Formula & Space group & Theory & Cell volume per atom [Å³ per atom] \\
\hline
Ca3Ag6Sn5Si & Fmm2 & DFT-HSE06 & 23.9 \\
CsRb2I3Br6 & C2/m & DFT-HSE06 & 40.8 \\